DFT results

Task: estimate the SCAN result for HfNbAlC (space group P63mc) (remark: doubtful: it includes the strain energy of another functional's geometry).
Answer: energy relative to the P-3m1 ordering -22.55 meV per atom